formula  space group  case  theory  result  measured
Na2InAl  F-43m  -  DFT (LDA)  density of states within about 0.2 eV of the Fermi level 0.215 states/eV per atom; mean Fermi velocity 6.553 10⁵ m/s  -
Ge2SiC  Cm  +3% uniaxial strain along [001]  DFT (r2SCAN)  density of states within about 0.2 eV of the Fermi level 0.077 states/eV per atom; energy relative to the unstrained cell 9.709 meV/atom; uniaxial stress, positive in tension 6.091 GPa  -
CoFeMnNi5  Pmm2  -  DFT (PBEsol)  density of states within about 0.2 eV of the Fermi level 0.785 states/eV per atom; spin polarisation near the Fermi level -23.32 %; largest spin moment on one atom 3.025 μB  -
Br2CuFV  P2/m  5 GPa  DFT (LDA)  density of states within about 0.2 eV of the Fermi level 0.495 states/eV per atom; spin polarisation near the Fermi level 93.08 %; largest spin moment on one atom 2.897 μB  -
HfOs  Pm-3m  +2% biaxial strain in the (111) plane, other dimensions held  PW91  density of states within about 0.2 eV of the Fermi level 0.141 states/eV per atom; energy relative to the unstrained cell 21.20 meV/atom; mean in-plane stress, positive in tension 9.406 GPa  -
Ga2LaPt3  P6/mmm  +1% equibiaxial strain in (0001)  DFT (r2SCAN)  density of states within about 0.2 eV of the Fermi level 0.334 states/eV per atom; energy relative to the unstrained cell 3.258 meV/atom; mean in-plane stress, positive in tension 2.644 GPa  -
FeVO3  R3c  +1.5% biaxial strain in the (0001) plane  DFT (r2SCAN)  density of states within about 0.2 eV of the Fermi level 0.910 states/eV per atom; spin polarisation near the Fermi level 7.64 %; largest spin moment on one atom 3.885 μB; energy relative to the unstrained cell 4.791 meV/atom; mean in-plane stress, positive in tension 5.219 GPa  -
corundum-type O3V2  -  -  DFT (PBE)  density of states within about 0.2 eV of the Fermi level 0.940 states/eV per atom; largest spin moment on one atom 1.077 μB  ordered moment = 1.2 μB (for V)
CoFeNiPt  Pmmm  [010] axis strained uniaxially by -0.75%  RPBE  density of states within about 0.2 eV of the Fermi level 0.669 states/eV per atom; spin polarisation near the Fermi level -42.70 %; largest spin moment on one atom 2.891 μB  -
BiNa2SbSc  P4/nmm  -  revTPSS  density of states within about 0.2 eV of the Fermi level 0.784 states/eV per atom  -
Ag  Fm-3m  at 6 GPa  SCC-DFTB (tight binding)  density of states within about 0.2 eV of the Fermi level 0.322 states/eV per atom; mean Fermi velocity 11.97 10⁵ m/s  -
NiHg  Pm-3m  -  DFT (LDA)  density of states within about 0.2 eV of the Fermi level 0.566 states/eV per atom; mean Fermi velocity 5.922 10⁵ m/s  -
CoZrH3  Cmcm  no spin  MS2  density of states within about 0.2 eV of the Fermi level 0.471 states/eV per atom  -
PtSe4Ti  P-3m1  -  r²SCAN+rVV10  density of states within about 0.2 eV of the Fermi level 0.233 states/eV per atom  -
rock-salt LaTe  Fm-3m  -  DFT (PBE)  density of states within about 0.2 eV of the Fermi level 0.701 states/eV per atom; mean Fermi velocity 6.451 10⁵ m/s  -
FeO3Tl  R-3c  -  revTPSS  density of states within about 0.2 eV of the Fermi level 0.441 states/eV per atom; spin polarisation near the Fermi level -44.38 %; largest spin moment on one atom 2.879 μB  -